Computed values

1. Ta₂NbSi₆ (C222): DFT-PBEsol density of states at the Fermi level 0.361 states/eV per atom
2. SrSnTi2Se6 (P4/mmm): revTPSS (remark: doubtful) density of states within about 0.2 eV of the Fermi level 0.338 states/eV per atom